According to r2SCAN, A15 Cr<sub>3</sub>Ir has an unscreened free-carrier plasma energy ħω_p of 2.59 eV, a lowest bulk plasmon energy of 10.55 eV, an opaque-surface solar absorptance α<sub>sol</sub> of 38 %, a daylight transmission at 10 nm thickness of 12 % and a ⟨ε<sub>2</sub>^inter⟩ (800–2500 nm) of 50. According to r2SCAN, Au<sub>3</sub>InGa<sub>7</sub> (R-3c) has an unscreened free-carrier plasma energy ħω_p of 5.03 eV, a lowest bare plasma energy over all polarisations of 4.97 eV, a lowest bulk plasmon energy of 13.89 eV, a quasi-static Q<sub>LSPR</sub> (−ε<sub>1</sub>/ε<sub>2</sub>) at 633 nm of 0.78, an opaque-surface solar absorptance α<sub>sol</sub> of 24 % and a daylight transmission at 10 nm thickness of 13 %. At the r2SCAN level, Ti<sub>2</sub>MnFeIr<sub>2</sub>Al<sub>2</sub> (P-4m2) shows an unscreened free-carrier plasma energy ħω_p of 3.01 eV, a lowest bare plasma energy over all polarisations of 2.84 eV, a lowest bulk plasmon energy of 19.10 eV, an opaque-surface solar absorptance α<sub>sol</sub> of 50 %, a daylight transmission at 10 nm thickness of 25 % and a width of the photon-energy range with hyperbolic dispersion of 0.00 eV. According to r2SCAN, FeNi4 (I4/m) has an unscreened free-carrier plasma energy ħω_p of 6.30 eV, a lowest bulk plasmon energy of 11.65 eV, a quasi-static Q<sub>LSPR</sub> (−ε<sub>1</sub>/ε<sub>2</sub>) at 633 nm of 0.38, an opaque-surface solar absorptance α<sub>sol</sub> of 30 %, a daylight transmission at 10 nm thickness of 17 % and a width of the photon-energy range with hyperbolic dispersion of 0.00 eV. At the r2SCAN level, Sc<sub>2</sub>CrGa<sub>3</sub> (P6<sub>3</sub>/mmc) shows an unscreened free-carrier plasma energy ħω_p of 2.18 eV, a lowest bare plasma energy over all polarisations of 1.98 eV, a lowest bulk plasmon energy of 14.89 eV, an opaque-surface solar absorptance α<sub>sol</sub> of 45 %, a daylight transmission at 10 nm thickness of 24 % and a width of the photon-energy range with hyperbolic dispersion of 0.00 eV. At the r2SCAN level, Ca<sub>7</sub>Al<sub>10</sub> (R-3m) shows an unscreened free-carrier plasma energy ħω_p of 2.67 eV, a lowest bare plasma energy over all polarisations of 2.49 eV, a lowest bulk plasmon energy of 12.24 eV, a quasi-static Q<sub>LSPR</sub> (−ε<sub>1</sub>/ε<sub>2</sub>) at 633 nm of 0.12, an opaque-surface solar absorptance α<sub>sol</sub> of 41 % and a daylight transmission at 10 nm thickness of 24 %. At the r2SCAN level, BaAuGa<sub>3</sub> (Cmcm) shows an unscreened free-carrier plasma energy ħω_p of 4.94 eV, a lowest bare plasma energy over all polarisations of 4.36 eV, a lowest bulk plasmon energy of 11.62 eV, a quasi-static Q<sub>LSPR</sub> (−ε<sub>1</sub>/ε<sub>2</sub>) at 633 nm of 0.32, an opaque-surface solar absorptance α<sub>sol</sub> of 39 % and a daylight transmission at 10 nm thickness of 29 %. According to r2SCAN, YGa<sub>2</sub>Bi (P4/mmm) has an unscreened free-carrier plasma energy ħω_p of 5.74 eV, a lowest bare plasma energy over all polarisations of 5.63 eV, a lowest bulk plasmon energy of 14.18 eV, a quasi-static Q<sub>LSPR</sub> (−ε<sub>1</sub>/ε<sub>2</sub>) at 633 nm of 0.67, an opaque-surface solar absorptance α<sub>sol</sub> of 25 % and a daylight transmission at 10 nm thickness of 16 %. According to r2SCAN, Ca4IrZn (C2/c) has an unscreened free-carrier plasma energy ħω_p of 2.68 eV, a lowest bare plasma energy over all polarisations of 2.31 eV, a lowest bulk plasmon energy of 10.14 eV, a quasi-static Q<sub>LSPR</sub> (−ε<sub>1</sub>/ε<sub>2</sub>) at 633 nm of 0.73, an opaque-surface solar absorptance α<sub>sol</sub> of 37 % and a daylight transmission at 10 nm thickness of 43 %. According to r2SCAN, Zr3Zn11 (Immm) has an unscreened free-carrier plasma energy ħω_p of 3.23 eV, a lowest bare plasma energy over all polarisations of 3.03 eV, a lowest bulk plasmon energy of 14.22 eV, a quasi-static Q<sub>LSPR</sub> (−ε<sub>1</sub>/ε<sub>2</sub>) at 633 nm of 0.08, an opaque-surface solar absorptance α<sub>sol</sub> of 44 % and a daylight transmission at 10 nm thickness of 29 %. According to r2SCAN, HfZr2NiAg2Al3 (Amm2) has an unscreened free-carrier plasma energy ħω_p of 2.24 eV, a lowest bare plasma energy over all polarisations of 1.55 eV, a lowest bulk plasmon energy of 14.96 eV, an opaque-surface solar absorptance α<sub>sol</sub> of 43 %, a daylight transmission at 10 nm thickness of 24 % and a width of the photon-energy range with hyperbolic dispersion of 0.00 eV. According to r2SCAN, La5RuIr2 (Cm) has an unscreened free-carrier plasma energy ħω_p of 2.49 eV, a lowest bare plasma energy over all polarisations of 2.07 eV, a lowest bulk plasmon energy of 11.04 eV, an opaque-surface solar absorptance α<sub>sol</sub> of 45 %, a daylight transmission at 10 nm thickness of 25 % and a width of the photon-energy range with hyperbolic dispersion of 0.00 eV. According to r2SCAN, AgAl<sub>6</sub> (P-1) has an unscreened free-carrier plasma energy ħω_p of 9.70 eV, a lowest bare plasma energy over all polarisations of 9.07 eV, a lowest bulk plasmon energy of 15.57 eV, a quasi-static Q<sub>LSPR</sub> (−ε<sub>1</sub>/ε<sub>2</sub>) at 633 nm of 0.94, an opaque-surface solar absorptance α<sub>sol</sub> of 14 % and a daylight transmission at 10 nm thickness of 9 %. According to r2SCAN, NiRu<sub>4</sub>Ir<sub>5</sub> (P4/mmm) has an unscreened free-carrier plasma energy ħω_p of 7.48 eV, a lowest bare plasma energy over all polarisations of 5.72 eV, a quasi-static Q<sub>LSPR</sub> (−ε<sub>1</sub>/ε<sub>2</sub>) at 633 nm of 0.53, an opaque-surface solar absorptance α<sub>sol</sub> of 21 %, a daylight transmission at 10 nm thickness of 9 % and a width of the photon-energy range with hyperbolic dispersion of 0.00 eV. At the r2SCAN level, LaSc<sub>2</sub>Ga<sub>6</sub> (P6/mmm) shows an unscreened free-carrier plasma energy ħω_p of 4.06 eV, a lowest bare plasma energy over all polarisations of 3.61 eV, a lowest bulk plasmon energy of 13.80 eV, an opaque-surface solar absorptance α<sub>sol</sub> of 48 %, a daylight transmission at 10 nm thickness of 25 % and a width of the photon-energy range with hyperbolic dispersion of 0.00 eV. At the r2SCAN level, ThRuIn (C2/m) shows an unscreened free-carrier plasma energy ħω_p of 2.90 eV, a lowest bare plasma energy over all polarisations of 2.57 eV, a lowest bulk plasmon energy of 14.58 eV, an opaque-surface solar absorptance α<sub>sol</sub> of 46 %, a daylight transmission at 10 nm thickness of 22 % and a width of the photon-energy range with hyperbolic dispersion of 0.00 eV. According to r2SCAN, Ru4Ir3 (P63/m) has an unscreened free-carrier plasma energy ħω_p of 6.47 eV, a lowest bare plasma energy over all polarisations of 5.77 eV, an opaque-surface solar absorptance α<sub>sol</sub> of 28 %, a daylight transmission at 10 nm thickness of 7 %, a width of the photon-energy range with hyperbolic dispersion of 0.00 eV and a ⟨ε<sub>2</sub>^inter⟩ (800–2500 nm) of 52. At the r2SCAN level, NiTi<sub>3</sub>S<sub>6</sub> (R-3) shows an unscreened free-carrier plasma energy ħω_p of 2.05 eV, a lowest bare plasma energy over all polarisations of 1.69 eV, a lowest bulk plasmon energy of 21.12 eV, an opaque-surface solar absorptance α<sub>sol</sub> of 61 %, a daylight transmission at 10 nm thickness of 42 % and a width of the photon-energy range with hyperbolic dispersion of 0.00 eV. According to r2SCAN, Mg3In (R-3m) has an unscreened free-carrier plasma energy ħω_p of 6.05 eV, a lowest bulk plasmon energy of 11.53 eV, a quasi-static Q<sub>LSPR</sub> (−ε<sub>1</sub>/ε<sub>2</sub>) at 633 nm of 1.3, an opaque-surface solar absorptance α<sub>sol</sub> of 16 %, a daylight transmission at 10 nm thickness of 16 % and a width of the photon-energy range with hyperbolic dispersion of 0.00 eV. According to r2SCAN, SrNiIn<sub>6</sub> (P4/mmm) has an unscreened free-carrier plasma energy ħω_p of 5.09 eV, a lowest bare plasma energy over all polarisations of 4.38 eV, a lowest bulk plasmon energy of 11.67 eV, a quasi-static Q<sub>LSPR</sub> (−ε<sub>1</sub>/ε<sub>2</sub>) at 633 nm of 0.17, an opaque-surface solar absorptance α<sub>sol</sub> of 35 % and a daylight transmission at 10 nm thickness of 16 %. At the r2SCAN level, Ca<sub>3</sub>AuAl<sub>3</sub>Sn<sub>2</sub> (P-62m) shows an unscreened free-carrier plasma energy ħω_p of 2.31 eV, a lowest bare plasma energy over all polarisations of 2.23 eV, a lowest bulk plasmon energy of 13.36 eV, an opaque-surface solar absorptance α<sub>sol</sub> of 43 %, a daylight transmission at 10 nm thickness of 18 % and a width of the photon-energy range with hyperbolic dispersion of 0.00 eV. According to r2SCAN, Mg<sub>3</sub>Au<sub>2</sub>Ga (Immm) has an unscreened free-carrier plasma energy ħω_p of 7.05 eV, a lowest bare plasma energy over all polarisations of 4.63 eV, a lowest bulk plasmon energy of 9.44 eV, a quasi-static Q<sub>LSPR</sub> (−ε<sub>1</sub>/ε<sub>2</sub>) at 633 nm of 1.0, an opaque-surface solar absorptance α<sub>sol</sub> of 21 % and a daylight transmission at 10 nm thickness of 22 %. According to r2SCAN, Pd<sub>6</sub>AgAu (P4/mmm) has an unscreened free-carrier plasma energy ħω_p of 5.92 eV, a lowest bare plasma energy over all polarisations of 5.75 eV, a quasi-static Q<sub>LSPR</sub> (−ε<sub>1</sub>/ε<sub>2</sub>) at 633 nm of 0.64, an opaque-surface solar absorptance α<sub>sol</sub> of 29 %, a daylight transmission at 10 nm thickness of 26 % and a width of the photon-energy range with hyperbolic dispersion of 0.00 eV. According to r2SCAN, Mg<sub>2</sub>Rh<sub>9</sub>Zn (P4/mmm) has an unscreened free-carrier plasma energy ħω_p of 5.26 eV, a lowest bare plasma energy over all polarisations of 5.05 eV, a lowest bulk plasmon energy of 20.23 eV, a quasi-static Q<sub>LSPR</sub> (−ε<sub>1</sub>/ε<sub>2</sub>) at 633 nm of 1.1, an opaque-surface solar absorptance α<sub>sol</sub> of 23 % and a daylight transmission at 10 nm thickness of 17 %.